First-principles data

Ir2Pt (Cmcm), (010) surface, 11.6 Å film; DFT (LDA) (remark: doubtful: it includes the strain energy of another functional's geometry); surface energy 2.70 J/m2
Hf1 Nb2 P1 (Cmcm), (010) face, 4.9 Å thick layer; hybrid DFT (HSE06) (remark: doubtful: it includes the strain energy of another functional's geometry); surface energy 2.41 J/m2
Ba1 Cu2 Ga5 (Immm), (010) face, 17.7 Å thick layer; hybrid DFT (HSE06) (remark: doubtful: it includes the strain energy of another functional's geometry); surface energy 0.92 J/m2
Sn5 Sr1 (Immm), (010) face, 13.9 Å thick layer; DFT (r2SCAN); surface energy 0.63 J/m2
Ca9 In4 (I4/m), (101) face, 14.7 Å thick layer; PET-OMat-S (machine-learned potential); surface energy 0.52 J/m2
Hf1 Pt1 Si2 (Pmn21), (010) face, 17.1 Å thick layer; DFT (r2SCAN); surface energy 1.85 J/m2
Ir1 Rh1 Si1 Zn1 (F-43m), (110) face, 10.4 Å thick layer; HSEsol (remark: doubtful: it includes the strain energy of another functional's geometry); surface energy 1.60 J/m2
GaGe2Bi (I-42d), (110) surface, 6.4 Å film; r2SCAN+SOC; surface energy 0.61 J/m2
Au1 Cl1 Fr1 I2 (I4/mmm), (100) face, 16.2 Å thick layer; hybrid DFT (HSE06); surface energy 0.08 J/m2
MgS (magnesium sulfide) (P63mc), (10-10) face, 6.9 Å thick layer; r2SCAN+D3(BJ) (remark: doubtful: it includes the strain energy of another functional's geometry); surface energy 0.83 J/m2
Ta6 Ti1 W5 (Immm), (001) face, 20.5 Å thick layer; DFT (PBEsol); surface energy 3.05 J/m2
Al1 Ca1 Pt1 (P-62m), (10-10) face, 5.9 Å thick layer; DFT (PBEsol); surface energy 1.09 J/m2
Cd3 S2 Se2 Zn1 (Amm2), (010) face, 10.5 Å thick layer; hybrid DFT (HSE06) (remark: doubtful: it includes the strain energy of another functional's geometry); surface energy 0.30 J/m2
Mg4 Ni1 O5 (C2/m), (100) face, 8.6 Å thick layer; SevenNet-l3i5+D3(BJ) (machine-learned potential); surface energy 3.36 J/m2
Al2 Co1 Ni2 Ti1 (Cmmm), (010) face, 12.4 Å thick layer; EAM (force field); surface energy 1.08 J/m2
PdSn4 (P4/nbm), (100) surface, 12.9 Å film; HISS (remark: doubtful: it includes the strain energy of another functional's geometry); surface energy 0.72 J/m2
Au3 Pd2 Sn2 (C2/m), (010) face, 8.7 Å thick layer; WC; surface energy 1.26 J/m2
Sb1 Ta1 Ti1 (I4/mmm), (001) face, 7.1 Å thick layer; BEEF-vdW (remark: doubtful: it includes the strain energy of another functional's geometry); surface energy 0.78 J/m2
Bi1 Te1 Y2 (R-3m), (11-20) face, 10.9 Å thick layer; DFT (LDA) (remark: doubtful: it includes the strain energy of another functional's geometry); surface energy 0.98 J/m2
Al3 Cu1 Ru1 (I4mm), (110) face, 4.4 Å thick layer; DFT (PBEsol); surface energy 1.51 J/m2
GdVO4 (gadolinium vanadate) (I41/a), (001) face, 11.3 Å thick layer; BEEF-vdW (remark: doubtful: it includes the strain energy of another functional's geometry); surface energy 0.64 J/m2
Pb4 S3 Se1 (Pmmn), (001) face, 16.8 Å thick layer; hybrid DFT (HSE06); surface energy 0.27 J/m2
Ge2 Mn1 Ni1 Y1 (I-4m2), (100) face, 6.0 Å thick layer; SevenNet-0 (machine-learned potential); surface energy 1.23 J/m2
As1 N1 V2 (P63/mmc), (11-20) face, 7.6 Å thick layer; r2SCAN+rVV10 (remark: doubtful: it includes the strain energy of another functional's geometry); surface energy 1.86 J/m2